{"compound": "ruthenium metal", "space_group": "Fm3̄m, No. 225", "system": "compression ∥ [111], all other σ_ij = 0", "method": "r2SCAN", "remark": "past the first instability in r2SCAN", "shortest interatomic distance d(Ru–Ru) at the highest stress for pairs that were neighbours before straining [Å]": 2.49, "d_max(Ru–Ru) at peak stress over the neighbour pairs of the undeformed lattice [Å]": 2.82}